DFT results

According to RPBE//rev-vdW-DF2, boron-assisted abstraction MoF6* + B* → MoF5* + BF* on Mo(110) precovered with 23.2 B per nm² (1.12 nm² of surface per periodic cell) (remark: only an estimate, as no saddle converged; it binds differently on the clean surface; the top lies below the separated reactants or products) has an E_TS(covered) − E_TS(clean), both relative to the gas phase of -0.42 eV.
At the PBEsol + Boltzmann transport with a constant relaxation time level, Hg3Tl (Pm-3m) (at the r2SCAN equilibrium geometry) (remark: the same calculation in r2SCAN missed its lab check on Hall coefficients for a constant mean free path) shows an ordinary low-field Hall coefficient R_H at 295 K (negative for electrons) of -4.41 ×10⁻¹⁰ m³/C.
According to r2SCAN, a B interstitial defect (B_i) in nickel monoaluminide (NiAl) (Pm-3m) has a relaxation volume in a 216-site supercell of 12.6 Å³, a minimum interatomic distance between the defect atom and Ni of 1.79 Å and a Bader net charge of the boron atom forming the defect of -1.80 e.
At the r2SCAN+rVV10 level, the reaction Si-N + NH3 → Si-NH2 + H-N of one molecule with one Si-N bond in non-crystalline SiCN hydrogenated to 21 at.% H (cell formula Si46N32C26H28) (lowest obtained in a survey of bonds of the same type) (remark: this method missed its lab check on reaction energies; the glass is a bond-switching model; this glass's gap and easiest reactions may be those of defects) shows an energy of reaction from the separated gas molecule and glass, negative when energetically favored of -1.17 eV.